Simulation summary

With DD-r2SCAN, we obtain for Re on Cd's site in zinc-blende CdTe in F-43m (net spin 4 μB at charge +1 and 5 μB at charge 0, in a metastable form at charge +1) (remark: from an extrapolated curve; such barriers missed their lab check, and real ones can be far lower) a classical barrier for hole capture at charge state 0 (configuration-coordinate diagram) of 0.23 eV. Calculations on F(i) in bixbyite In2O3 (N↑ − N↓ equivalent to 2 μB at q = +1 and 1 μB at q = 0) with HSE06 hybrid DFT (remark: the same atoms are lower as another defect; from an extrapolated curve; such barriers missed their lab check, and real ones can be far lower) yield a classical barrier for electron capture at charge state +1 (configuration-coordinate diagram) of 0.36 eV and an activation barrier for capture of an electron at charge +1, Marcus model of 0.75 eV. With r2SCAN meta-GGA, we obtain for C(O) in polar orthorhombic HfO2 in Pca21, orthorhombic (O site in a shell of 3 Hf, mean radius 2.10 Å, charge states +1 and 0 with net moments of 1 μB and 0 μB respectively, the +1 state being metastable) (remark: from an extrapolated curve; such barriers missed their lab check, and real ones can be far lower) a classical barrier for hole capture at charge state 0 (configuration-coordinate diagram) of 0.32 eV. Calculations on Cr(Zn) in ZnO (N↑ − N↓ equivalent to 2 μB at q = +2 and 3 μB at q = +1) with HSE06 hybrid DFT (remark: from an extrapolated curve; such barriers missed their lab check, and real ones can be far lower) yield a classical barrier for electron capture at charge state +2 (configuration-coordinate diagram) of 0.01 eV, an activation barrier for capture of an electron at charge +2, Marcus model of 0.01 eV and a Marcus barrier for hole capture in charge state +1 of 0.01 eV. With DD-r2SCAN, we obtain for the Al(Zn)–V(In) pair in monoclinic ZnGaInO4 in P2/m, monoclinic (ordered cation arrangement, at the In site with 6 O nearest neighbours, mean distance 2.19 Å, net magnetization 1 μB in charge state -1 and 0 μB in charge state -2) (remark: such barriers missed their lab check, and real ones can be far lower) a classical barrier for electron capture at charge state -1 (configuration-coordinate diagram) of 0.12 eV, an activation barrier for capture of an electron at charge -1, Marcus model of 0.15 eV and a Marcus barrier for hole capture in charge state -2 of 0.11 eV. Calculations on vanadium (V, which isn't a vacancy) on Ti's site in rutile TiO2 in P42/mnm (net spin 1 μB at charge 0 and 2 μB at charge -1) with r2SCAN meta-GGA (remark: depends on the cell's size; from an extrapolated curve; such barriers missed their lab check, and real ones can be far lower) yield a classical barrier for electron capture at charge state 0 (configuration-coordinate diagram) of 0.03 eV and an activation barrier for capture of an electron at charge 0, Marcus model of 0.03 eV. Calculations on As on Ge's site next to P on Ge's site in diamond-cubic Ge in Fd-3m (net spin 1 μB at charge +1 and 0 μB at charge 0, in a metastable form at charge 0) with HSE06 hybrid DFT (remark: the pair isn't bound at some charges; from an extrapolated curve; such barriers missed their lab check, and real ones can be far lower) yield a classical barrier for electron capture at charge state +1 (configuration-coordinate diagram) of 0.12 eV. Calculations on Mg(Ge) in alpha-quartz GeO2 in P3121, trigonal (N↑ − N↓ equivalent to 1 μB at q = -1 and 0 μB at q = -2) with r2SCAN meta-GGA (remark: from an extrapolated curve; such barriers missed their lab check, and real ones can be far lower) yield a classical barrier for hole capture at charge state -2 (configuration-coordinate diagram) of 1.47 eV. With r2SCAN meta-GGA, we obtain for the O(C)–V(C) pair in 4H-SiC (C(h) and C(k) sites, total magnetization 0 μ_B (q = +2) and 1 μ_B (q = +1)) (remark: from an extrapolated curve; such barriers missed their lab check, and real ones can be far lower) a classical barrier for electron capture at charge state +2 (configuration-coordinate diagram) of 0.64 eV. Calculations on the Mg(Ga)–V(Ga) pair in β-Ga2O3 in C2/m, monoclinic (at Ga sites with 4 O neighbors (average 1.84 Å) and 4 O neighbors (average 1.84 Å), spin moment 2 μB in the +2 charge state and 1 μB in the +1 charge state) with DD-r2SCAN (remark: the same atoms are lower as another defect; from an extrapolated curve; such barriers missed their lab check, and real ones can be far lower) yield a classical barrier for electron capture at charge state +2 (configuration-coordinate diagram) of 1.17 eV. With DD-r2SCAN, we obtain for the Al(Zr)–H(i) pair in ordered Hf0.5Zr0.5O2 in Pc, monoclinic (total magnetization (μB): 1 for q = -1, 0 for q = -2, metastable minimum for q = -2) (remark: one charge is never the lowest (negative U); such barriers missed their lab check, and real ones can be far lower) a classical barrier for electron capture at charge state -1 (configuration-coordinate diagram) of 0.09 eV. Calculations on Pd(Zr) in monoclinic ZrO2 (total magnetization (μB): 1 for q = -1, 0 for q = -2, metastable minimum for q = -2) with HISS (remark: a lower electronic state was found; the host also self-traps holes; such barriers missed their lab check, and real ones can be far lower) yield a classical barrier for hole capture at charge state -2 (configuration-coordinate diagram) of 1.67 eV and a Marcus barrier for hole capture in charge state -2 of 1.34 eV.